First-principles data

Compound & Space group & Method & Total energy with respect to the Ima2 configuration with 71% unlike-atom pairs [meV/atom] \\
\hline
SnSSe & Pbcm, #57 & rVV10 & -4.852 \\